Calculated properties

HISS gives the (0001) surface of Ti6Ta2Mo (P-3) (11.2 Å film) (remark: doubtful: the cells may differ in a second way, such as a distortion that only some of them made, so their differences needn't come from the stated change) a density of states within about 0.2 eV of the Fermi energy of 0.914 states/eV per atom.
GW (G0W0@r2SCAN) gives neutral antisite phosphorus on the nitrogen sublattice (next to 2 Al and 2 In) in In5Al2N2P5 (Imm2) (28 atoms/cell) a theoretical largest energy gap near the Fermi level of 0.825 eV and a theoretical electronic gap between occupied and empty levels of 0.825 eV.
PET-MAD-S 1.6 (machine-learned potential) predicts that N substituting for C in Zr3V3C (Fd-3m) (1 in 4) has a substitution energy E_sub of -2.28 eV.
SCAN+rVV10 gives the (11-20) facet of LaAlWO6 (P312) (10.1 Å thick layer) a theoretical smallest valence-to-conduction band gap at the same k-point of 3.272 eV.
HSE06 hybrid DFT gives sulfur-site phosphorus in Mg6SSe5 (C2/m) (1 out of 4) a theoretical largest energy gap near the Fermi level of 2.372 eV and a theoretical electronic gap between occupied and empty levels of 0.000 eV.
DFT-LDA predicts that BaMg (P4/mmm) has a formation enthalpy of -0.11 eV per atom.
r2SCAN meta-GGA gives Pb substituting for Pt in Pt2Si3 (P63/mmc) (25% Pb) a length of lattice vector a of 3.871 Å, a c-axis lattice parameter of 14.18 Å, a doped-site bond distance d_avg, averaged over the 8 nearest neighbours of 3.260 Å and a ΔV/V (per-atom volumes) of 15.71 %.
r2SCAN+D3(BJ)-ATM predicts that phosphorus-site sulfur (site 5 of 8) in ordered In0.875Ga0.125P (Cm) (1 out of 16) has a theoretical largest energy gap near the Fermi level of 0.748 eV and a theoretical electronic gap between occupied and empty levels of 0.000 eV.